Calculated properties

Formula; Symmetry; Case; Theory; Substitution energy [eV]
Si4Ge3Sn; P3m1, trigonal; substitutional In impurity at the Sn site, 1 in 4; PBEsol; 0.30